{"compound": "GaSCl", "space_group": "P3c1", "method": "r2SCAN+D4", "volume per atom [A^3/atom]": 24.3}